Computed values

crystal & symmetry & system & method & remark & result \\
\hline
HfCuCd & P-62m & on the lattice of HfCuZn & DFT (r2SCAN) & - & density of electronic states g(E) within roughly 0.2 eV on either side of the Fermi level 0.558 states/eV per atom \\
AgPd5Cd2 & I4/mmm & - & DFT-PBEsol & - & calculated Eg 0.00 eV \\
GeSeTe & P21/m & - & rev-vdW-DF2 & - & density of electronic states g(E) within roughly 0.2 eV on either side of the Fermi level 0.078 states/eV per atom \\
Pd2Se & P63/mmc & - & DFT (r2SCAN) & - & volumetric mass density 9.286 g/cm³; mean NN distance 2.561 angstrom; lattice parameter a 3.686 angstrom; unit-cell parameter c 8.872 angstrom; mean distance between the selenium site and the 6 closest atoms 2.561 angstrom \\
Li2Au2SeS & C2/m & +0.5% isotropic strain within the (010) plane & hybrid DFT (HSE06) & doubtful: two programs disagree under PBEsol & lattice parameter a 10.67 angstrom; cell parameter along the b axis 4.604 angstrom; unit-cell parameter c 11.76 angstrom \\
NaLuTe2 & R-3m & - & PET-OMAD-S+D3(BJ) (machine-learned potential) & - & Voigt–Reuss–Hill shear modulus 19.05 GPa; Hill Young's modulus EH 48.52 GPa; stiffness matrix element C11 65.65 GPa; stiffness matrix element C12 19.12 GPa; stiffness matrix element C13 23.99 GPa; stiffness matrix element C33 56.16 GPa \\
Ir2Co2NiAl5 & C2/m & - & DFT-PBEsol & - & magnetic moment 0.09 μ_B/atom \\
C4H12F4O2Se2Sn2 & P-1 & pressurized to 0.5 GPa & rVV10 & without LO-TO splitting & highest phonon wavenumber at q = 0 (without LO–TO splitting) 3087 cm^-1 \\
RePtS2Se2 & Cm & - & HSE06+D3(BJ) & doubtful: it includes the strain energy of another functional's geometry & heat of formation -0.17 eV atom⁻¹ \\
ordered Ga0.875Al0.125S & P3m1 & - & rVV10 & - & electron effective mass m* 0.20 m0 \\
ordered YAs0.5Sb0.5 & R-3m & - & DFT-PBEsol & - & density of electronic states g(E) within roughly 0.2 eV on either side of the Fermi level 0.155 states/eV per atom; Fermi velocity averaged over the Fermi surface 7.184 10⁵ m/s \\
CoNi4 & R-3m & +1.2% uniaxial deformation along [0001] & SevenNet-l3i5 (machine-learned potential) & - & atomic volume 10.8 Å^3/atom \\